Simulation summary

interstitial H in amorphous InGaZnO4, 168-atom sample no. 4 by DD-PBE0 + transition-state theory with r2SCAN prefactors (remark: a learned potential made the glass; the activation energy is too high, to judge by measurements) -> log₁₀(D₀ / cm² s⁻¹) for charge state +1, 100–400 °C -0.5
V_O in a-In-Ga-Zn-O (In:Ga:Zn = 3:1:2), 168-atom model no. 4 by HSE06 + transition-state theory with r2SCAN prefactors (remark: a learned potential made the glass; not checked against measurements; corrected for the glass's own relaxation) -> log₁₀(D₀ / cm² s⁻¹) for charge state +2, 100–400 °C -0.2
H interstitial in amorphous In-Ga-O (In:Ga = 1:2), 180-atom model no. 8 by HSE06 + transition-state theory with r2SCAN prefactors (remark: a learned potential made the glass; the activation energy is too high, to judge by measurements) -> log₁₀(D₀ / cm² s⁻¹) for charge state +1, 100–400 °C -0.9
O vacancy in amorphous In–Ga–O with a cation ratio In:Ga of 3:1, 180-atom model no. 8 by HSE06 (relaxed in HSE06) + transition-state theory with r2SCAN prefactors (remark: a learned potential made the glass; not checked against measurements; corrected for the glass's own relaxation) -> log₁₀(D₀ / cm² s⁻¹) for charge state +2, 100–400 °C 0.6
interstitial hydrogen in amorphous indium gallium zinc oxide (In:Ga:Zn = 2:1:1), 171-atom model no. 1 by HSE06 + transition-state theory with r2SCAN prefactors (remark: a learned potential made the glass; the activation energy is too high, to judge by measurements) -> log₁₀(D₀ / cm² s⁻¹) for charge state +1, 100–400 °C -1.3
V_O in a-In-Ga-Zn-O (In:Ga:Zn = 3:2:1), 174-atom model no. 2 by HISS + transition-state theory with r2SCAN prefactors (remark: a learned potential made the glass; not checked against measurements; corrected for the glass's own relaxation) -> log₁₀(D₀ / cm² s⁻¹) for charge state +2, 100–400 °C 0.0
H interstitial in amorphous In-Zn-O (In:Zn = 1:3), 153-atom model no. 7 by HSE06 + transition-state theory with r2SCAN prefactors (remark: a learned potential made the glass; the activation energy is too high, to judge by measurements) -> log₁₀(D₀ / cm² s⁻¹) for charge state +1, 100–400 °C -0.8